Simulation summary

## InGaZnO4 in the amorphous state, Ga atom (bonded to 4 O; 3.59 Å from the defect) at an O vacancy holding one H (charge +1; as H on metal; the missing O was bonded to 3 In and 1 Ga; nearest metals In at 2.2 Å, Ga at 2.3 Å, In at 2.3 Å, In at 2.7 Å and Ga at 3.6 Å)
r²SCAN results
remark: such values missed their lab check; a learned potential made the glass
NQCC C_Q for Ga-71: -9.4 MHz
quadrupolar asymmetry parameter η_Q: 0.56